First-principles data

According to HSE06, the Cu_{i}–Al_{Si} center in α-quartz silicon(IV) oxide (charge -1, spin 1/2, about C2 symmetry, nucleus: O with 2 Si at 1.62 Å, 4.59 Å from the atom with the most spin, mean of 2 alike) (remark: this charge is never the stable one) has a p-orbital spin population in the atom's PAW sphere of 0.005 electrons.
At the HSE06 level, a N_{O} center in monoclinic hafnium(IV) oxide (No. 14) (charge +2, spin 1/2, on the O site with 3 Hf at a mean 2.08 Å, about C1 symmetry, nucleus: N with 1 O at 1.39 Å and 2 Hf at 2.14 to 2.24 Å, part of the defect and with the most spin) shows a p-orbital spin population in the atom's PAW sphere of 0.524 electrons.
At the HSE06 level, an O_{i} center in sapphire (aluminum(III) oxide) (charge +2, spin 1, about C1 symmetry, nucleus: O with 1 O at 1.33 Å and 3 Al at 1.88 to 2.18 Å, 1.33 Å from the atom with the most spin) (remark: a lower, rearranged state exists; the ground state is unsure) shows a p-orbital spin population in the atom's PAW sphere of 0.215 electrons.
At the HSE06 level, a Ti_{i} center in beta-trisilicon tetranitride (charge +2, spin 1, about S6 symmetry, nucleus: N with 3 Si at 1.77 to 1.78 Å and 1 Ti at 2.39 Å, 2.39 Å from the atom with the most spin, mean of 6 alike) shows a p-orbital spin population in the atom's PAW sphere of -0.007 electrons.
At the HSE06 level, a Cr_{Ga} center in beta-gallium sesquioxide (No. 12) (charge +1, spin 1, on the Ga site with 6 O at a mean 2.00 Å, about Cs symmetry, nucleus: O with 1 Cr at 1.85 Å and 2 Ga at 1.89 Å, 1.85 Å from the atom with the most spin) shows a p-orbital spin population in the atom's PAW sphere of -0.056 electrons.
At the HSE06 level, a Si_{Zr} center in baddeleyite (zirconium(IV) oxide) (charge -1, spin 1/2, about C1 symmetry, nucleus: O with 1 Si at 1.69 Å and 2 Zr at 2.15 to 2.16 Å, 1.69 Å from the atom with the most spin) shows a p-orbital spin population in the atom's PAW sphere of 0.035 electrons.
At the HSE06 level, a P_{Al} center in aluminium nitride (AlN) (charge -1, spin 1/2, about Cs symmetry, nucleus: N with 4 Al at 1.88 to 1.91 Å, 3.29 Å from the atom with the most spin, mean of 2 alike) (remark: this charge is never the stable one) shows a p-orbital spin population in the atom's PAW sphere of 0.007 electrons.
According to HSE06, N on O's site next to a vacancy of Zn in wurtzite ZnO (P63mc) (charge +1, spin 1, about C1 symmetry, nucleus: N with 1 O at 1.24 Å and 3 Zn at 2.14 to 2.19 Å, part of the defect and with the most spin) has a p-orbital spin population in the atom's PAW sphere of 0.561 electrons.
At the HSE06 level, the Vac_{N}–O_{N} center in sinoite (disilicon dinitride oxide) (charge -1, spin 1/2, about C1 symmetry, nucleus: N with 3 Si at 1.69 to 1.88 Å, 1.88 Å from the atom with the most spin) shows a p-orbital spin population in the atom's PAW sphere of 0.035 electrons.
According to HSE06, the Mg_{In}–F_{O} center in bixbyite diindium trioxide (No. 206) (charge +1, spin 1/2, on the In site with 6 O at a mean 2.18 Å, about C1 symmetry, nucleus: O with 2 In at 2.19 to 2.29 Å and 1 Mg at 2.22 Å, with the most spin) has a p-orbital spin population in the atom's PAW sphere of 0.651 electrons.
According to HSE06, a N_{i} center in indium gallium zinc oxide (InGaZnO4) (No. 10) (Ga and Zn ordered in rows, charge +1, spin 1, about Cs symmetry, nucleus: N with 1 O at 1.24 Å and 2 In at 2.26 Å, part of the defect and with the most spin) (remark: this charge is never the stable one) has a p-orbital spin population in the atom's PAW sphere of 0.812 electrons.